compound  symmetry  method  result
STe  P1  DFT-PBEsol  lattice parameter a 4.063 Å; b-axis lattice constant 4.184 Å; cell parameter along the c axis 10.47 Å
MnVSe3  Pm  r2SCAN+rVV10  lattice parameter a 6.745 Å; b-axis lattice constant 3.492 Å; cell parameter along the c axis 9.083 Å
Nb<sub>2</sub>Pd<sub>9</sub>Bi intermetallic  P4/mmm  DFT-r2SCAN  lattice parameter a 3.975 Å; cell parameter along the c axis 12.20 Å
Cd3Zn5Te8  R3m  DFT-HSE06  lattice parameter a 7.707 Å; b-axis lattice constant 4.450 Å; cell parameter along the c axis 29.35 Å